DFT results

RPBE//rev-vdW-DF2 run on adsorbed H2 on Al-terminated NiAl(100) (remark: the same calculation in rev-vdW-DF2 missed its lab check) finished: adsorption energy, with more negative values meaning stronger binding = 0.00 eV
r²SCAN molecular dynamics run on monolayer of MoS2, then modified (S replaced by F: 1.4 per nm²), recoil ejection of MoF from the surface, kick along the outward normal to the group MoF as a whole with ligands that it shared with its neighbours, which has 5 Mo-S and 2 F-Mo bonds to the surface and whose Mo lies 1.58 Å below the highest atom, 1.40 nm² cell at 0 K, one trajectory after a recoil of 15.72 eV finished: normal translational energy of MoF at t = 10.24 fs = 12.65 eV, normal translational energy of MoF at t = 22.61 fs = 7.38 eV, normal translational energy of MoF at t = 40.31 fs = 5.52 eV, normal translational energy of MoF at t = 54.83 fs = 5.33 eV, normal translational energy of MoF at t = 73.6 fs = 4.94 eV, normal translational energy of MoF at t = 91.1 fs = 4.29 eV